{"formula": "Sn₃S₂Se₂Te₂", "sg": "#156", "xc": "rVV10", "bulk modulus B [GPa]": 31}
{"formula": "TiAl3-type TaPd₃", "case": "(001) biaxial strain, ε = +1.5%", "xc": "GGA-PBEsol", "remark": "without LO-TO splitting", "highest optical phonon frequency at Γ [cm^-1]": 204}
{"formula": "Mn₆Zn₂CN", "sg": "#225", "xc": "HISS", "net magnetic moment μ [μ_B/atom]": 2.31}
{"formula": "ScAl5N6", "sg": "P31m", "xc": "PET-OMAD-S (machine-learned potential)", "heat of formation [eV/atom]": -1.52}
{"formula": "vanadium(V) fluoride", "sg": "#9", "case": "P = 2 GPa", "xc": "r²SCAN+D3(BJ)", "remark": "without LO-TO splitting", "highest optical phonon frequency at Γ [cm^-1]": 847}
{"formula": "NbOsBi", "sg": "#216", "xc": "r²SCAN", "directional harmonic mean hole mass ⟨1/mh*⟩⁻¹ [mₑ]": 0.512}
{"formula": "Lu₂HfZrN₂O₄", "sg": "#5", "xc": "GGA-PBEsol", "bulk modulus B [GPa]": 169}
{"formula": "In₂PAs", "sg": "#122", "xc": "rSCAN", "remark": "doubtful: it includes the strain energy of another functional's geometry", "heat of formation [eV/atom]": -0.38}
{"formula": "In2Ga4AlP7", "sg": "Imm2", "case": "-1% uniaxial strain along [100]", "xc": "r²SCAN+D3(BJ)-ATM", "calculated direct gap Eg,dir [eV]": 1.698}
{"formula": "SnGeSi2O8", "sg": "Immm", "xc": "r²SCAN", "me* [mₑ]": 0.33}
{"formula": "In₂PSb", "sg": "#122", "xc": "GGA-PBEsol", "bulk modulus B [GPa]": 53}
{"formula": "Y₂CuAgSn", "sg": "#6", "xc": "r²SCAN", "theoretical density [g/cm3]": 6.903, "average nearest-neighbor distance ⟨dNN⟩ [Å]": 2.804, "average distance from Cu to its 9 nearest neighbors [Å]": 2.909, "average distance from Ag to its 9 nearest neighbors [Å]": 2.927}